According to HSE06, BaPb2Te3 in P-3m1 (-0.5% biaxial strain in the (0001) plane) has a theoretical direct gap E_g,dir of 1.804 eV and a median optical excitation energy of 3.565 eV. According to AM05, Hf2ZrSnO8 in I-42m has a theoretical direct gap E_g,dir of 3.815 eV. According to vdW-DF2, C26H10N4Se4 in P-1 has a theoretical direct gap E_g,dir of 0.325 eV. At the HSE06 level, Zr4Pd4In2BiSb in I-4 (+1.5% biaxial (001) strain at constant perpendicular cell length) shows a theoretical direct gap E_g,dir of 0.604 eV, an energy difference ΔE with respect to the unstrained lattice of 7.738 meV atom⁻¹ and an average in-plane stress (tensile positive) of 3.913 GPa. According to GW (G0W0@HSE06), MgGaF5 in C2/c ((100)-plane biaxial strain: -2.4%) has a theoretical direct gap E_g,dir of 10.80 eV. At the HSE06 level, Na2ZnBr2I2 in P1 shows a theoretical direct gap E_g,dir of 4.465 eV, a G_VRH of 2.55 GPa, a Hill-averaged Young's modulus of 6.78 GPa, a Hill-averaged Poisson ratio of 0.327, a longitudinal wave velocity of the polycrystalline aggregate of 1.775 km s⁻¹ and a polycrystalline transverse sound velocity of 0.899 km s⁻¹. According to HSE06, Sn5SiN8 in R-3m (in the unit cell of Sn5GeN8) has a theoretical direct gap E_g,dir of 1.382 eV. According to r2SCANh, MgPbSnTe3 in P3m1 (-1.5% [0001] uniaxial strain) has a theoretical direct gap E_g,dir of 1.049 eV. At the GW (G0W0@r2SCAN) level, Ga2BPAs2 in Imm2 (+3% biaxial (001) strain at constant perpendicular cell length) shows a theoretical direct gap E_g,dir of 1.327 eV. At the M08-HX level, sinoite (disilicon dinitride oxide) (+1.2% shear deformation between [100] and [001]) shows a theoretical direct gap E_g,dir of 8.267 eV. According to GW (G0W0@HSE06), CsNa2TaSe3O in Cm (at a pressure of 2 GPa) has a theoretical direct gap E_g,dir of 4.716 eV. According to HSE06, InAlPSb in P3m1 (in the unit cell of InGaPSb) has a theoretical direct gap E_g,dir of 0.781 eV. According to r2SCAN, HfZrMo4O16 in C2 (+1% biaxial strain in the (001) plane, other dimensions held) has a theoretical direct gap E_g,dir of 3.329 eV. According to evGW@r2SCAN, hafnia in Pbcn (+1.5% [001] uniaxial strain) has a theoretical direct gap E_g,dir of 7.318 eV. Experimentally, unstrained HfO2 (phase not stated) has a smallest direct gap of 5.9 eV. At the rev-vdW-DF2 level, GeAs2Te4 in R-3m (+1% biaxial (0001) strain at constant perpendicular cell length) (remark: doubtful: the gap is so narrow that the bands may be crossed or inverted) shows a theoretical direct gap E_g,dir of 0.234 eV. At the HSE06 level, Be3Hg2S3Te2 in I-4m2 shows a theoretical direct gap E_g,dir of 1.111 eV.